First-principles data

[HSE06 ΔSCF on r2SCAN+rVV10 geometries] hydroxylated m-HfO2(001) at a bridging OH coverage of 7.6 nm⁻², F atom (in C4HF6; bonded to C, and to Hf of the surface) of reacted hexafluorobutadiene (turned into C4HF6 (with H from the slab, on Hf and O)), adsorbed at an areal density of 0.95/nm² (remark: not checked against measurements; other products may be lower): core-level F 1s binding-energy shift relative to F bonded to C in gaseous C4F6, F-C 1.35 Å = -1.67 eV